Simulation summary

Zn₇AgBa₂ (P4̄m2), Al dopant on a Zn site (site 3 of 5), 1 out of 28 by MACE-MPA-0 (machine-learned potential) -> ΔE_sub -0.07 eV
In₃Pd₁₃ (Amm2), Cd dopant on an In site (next to 1 In and 11 Pd), 1 out of 6 by r2SCAN meta-GGA -> ΔE_sub 0.73 eV
Pt₃Fe (P4/mmm), W dopant on a Fe site, 1 out of 8 by r2SCAN meta-GGA -> ΔE_sub -0.20 eV
Ge11Si5 (Cm), In substituting for Ge (site 8 of 11), 1 in 33 by DFT (PBEsol) (remark: doubtful) -> ΔE_sub 0.88 eV